Computed values

Nb3MoRu2 (space group P4/mmm, No. 123), Nb(Ru)^{0}, 24-atom supercell, elemental reference states by LDA (remark: doubtful: it includes the strain energy of another functional's geometry) → formation energy E_f -0.51 eV
Cd3HgSe2Te2 (space group Pm), neutral Te vacancy (next to 3 Cd and 1 Hg), 32-atom cell, from the pure elements by LDA (remark: doubtful: it includes the strain energy of another functional's geometry) → formation energy E_f 2.21 eV
ScZr4Zn5 (space group P4/mmm, No. 123), V(Zn)^{0} (site 3 of 3), 40-atom supercell, elemental reference states by r2SCAN+SOC (remark: doubtful: it includes the strain energy of another functional's geometry) → formation energy E_f 1.91 eV
CuTi4InSe8 (space group I-4m2), neutral Cu-on-Se antisite (next to 1 Cu and 3 Ti), 28-atom cell, from the pure elements by mBEEF (remark: doubtful: it includes the strain energy of another functional's geometry) → formation energy E_f 3.49 eV
Ag2SnTe3 (space group Cc, No. 9), Sn(i)^{0}, 36-atom supercell, elemental reference states by r²SCAN (remark: doubtful: it includes the strain energy of another functional's geometry) → formation energy E_f 1.11 eV
SnGe11 (space group P-4m2, No. 115), V(Ge)^{0} (site 1 of 6), Ge-rich limit, 24-atom supercell by HSE06 (remark: doubtful: it includes the strain energy of another functional's geometry) → formation energy E_f 3.12 eV
Sn3Ge7Si2 (space group C2, No. 5), V(Sn)^{0} (next to 2 Ge and 2 Sn), 36-atom supercell, elemental reference states by optB88-vdW (remark: doubtful: it includes the strain energy of another functional's geometry) → formation energy E_f 0.49 eV
BaSr3Zr4O12 (space group Pm, No. 6), V(Sr)^{0} (site 1 of 3), 40-atom supercell, elemental reference states by HSE06 (remark: doubtful: it includes the strain energy of another functional's geometry) → formation energy E_f 10.17 eV
LaAl3Ge2 (space group P63/mmc), neutral Al-on-La antisite, 48-atom cell, from the pure elements by PBEsol → formation energy E_f 3.82 eV
Au5InGe (space group P4/mmm, No. 123), B(i)^{0}, 28-atom supercell, elemental reference states by r2SCAN+SOC (remark: doubtful: it includes the strain energy of another functional's geometry) → formation energy E_f 1.35 eV
Mg2Pt5Sb (space group Pbam), neutral Mg-on-Sb antisite, 32-atom cell, from the pure elements by AM05 (remark: doubtful: it includes the strain energy of another functional's geometry) → formation energy E_f -0.80 eV
CdZn5O6 (space group C222, No. 21), V(Zn)^{0} (site 2 of 3), 24-atom supercell, elemental reference states by MS-B86bl (remark: doubtful: it includes the strain energy of another functional's geometry) → formation energy E_f 4.99 eV
YOs2Si2 (space group I4/mmm), neutral Os-on-Si antisite, 25-atom cell, from the pure elements by r2SCAN+SOC (remark: doubtful: it includes the strain energy of another functional's geometry) → formation energy E_f 2.56 eV
CaY8 (space group I4/mmm), neutral N interstitial, 27-atom cell, Y-rich by PBEsol → formation energy E_f -3.23 eV
AuCu3 (space group I4/mmm, No. 139), V(Au)^{0}, Cu-rich limit, 32-atom supercell by HSE06 (remark: doubtful: it includes the strain energy of another functional's geometry) → formation energy E_f 1.12 eV
Cr2RhN (space group P-6m2, No. 187), N(Cr)^{0}, 36-atom supercell, elemental reference states by BEEF-vdW (remark: doubtful: it includes the strain energy of another functional's geometry) → formation energy E_f 3.61 eV